Formula, Symmetry, Case, measured, Method, Remark, Result
W3Pt2Al4, "C222, #21", -, -, MACE-MPA-0 (machine-learned potential), -, lowest optical phonon at the zone centre (negative if imaginary) -83.33 cm⁻¹
Al2TeSe, "R3m, #160", -, -, LDA, -, hole mass (harmonic mean over directions) 0.301 m_e; shear modulus (Hill average) 18.75 GPa; Young's modulus (Hill average) 47.00 GPa; elastic constant C11 86.33 GPa; elastic constant C12 23.28 GPa
In4PSb3, "P-4m2, #115", -, -, r2SCAN, doubtful: so small a gap may close between the k-points, calculated band gap 0.03 eV
TiCSi2O8, C2, -, -, PBE, -, hole mass (harmonic mean over directions) 2.902 m_e
3C-SiC, -, "(111) biaxial strain, ε = -1%", "unstrained SiC (3C, F-43m): smallest direct gap 6.0 eV (298 K)", GW (G0W0@PBE), -, calculated smallest direct gap 5.544 eV
ZnIn2Te4, I-4, +0.5% biaxial strain in the (001) plane, -, LDA, -, strain normal to the (001) plane -0.541 %
Mg2CdZn3O6, "Cm, #8", -, -, HSE06@PBE, -, calculated smallest direct gap 2.540 eV
TiNbNi2Si4, "P2/m, #10", -, -, PBEsol, -, density of states within about 0.2 eV of the Fermi level 0.548 states/eV per atom
PdMnSbBi, "P3m1, #156", "(0001) biaxial strain, ε = -0.75%", -, PBEsol, -, "density of states within about 0.4 eV of the Fermi level 0.622 states/eV per atom; largest spin moment on one atom 3.320 μB; energy relative to the unstrained cell 0.591 meV/atom; mean in-plane stress, positive in tension -0.599 GPa"
Pb2BiNbO6, "P4/mmm, #123", -, -, PBEsol, -, density 9.050 g/cm³; mean distance to the nearest neighbour 2.218 Å; lattice constant a 4.211 Å; lattice constant c 8.405 Å; mean distance from the Nb site to its 2 nearest neighbours 1.913 Å
HfPtSSe3, -, "freestanding sheet, ε_biax = +3% in plane", -, HSE06@PBE, doubtful, electron affinity 4.69 eV
Ti3Mo3Al2C4, "P-3m1, #164", at 8 GPa, -, TPSS, "doubtful: the average over energy may be far from the value at the Fermi level itself, and can even change the other way", density of states within about 0.4 eV of the Fermi level 0.434 states/eV per atom
WPt3, "I4/mmm, #139", "(001) biaxial strain, ε = -2.25%", -, PET-OMat-S (machine-learned potential), -, lowest optical phonon at the zone centre (negative if imaginary) 111.8 cm⁻¹
Bi2Ga2SeTe2S3, -, freestanding sheet, -, PBE+D4, doubtful, ionization potential 5.32 eV
MoCo3, "Pm-3m, #221", lattice parameters set to NbCo3 values, -, PBEsol, -, density of states within about 0.2 eV of the Fermi level 0.836 states/eV per atom; mean Fermi velocity 2.363 10⁵ m/s; spin polarisation near the Fermi level -8.26 %; shear modulus (Hill average) 140.8 GPa; Young's modulus (Hill average) 353.7 GPa; elastic constant C11 382.5 GPa
WMo3S3Se5, "P3m1, #156", "(0001) biaxial strain, ε = +0.8%", -, HSE06@PBE, -, calculated band gap 0.77 eV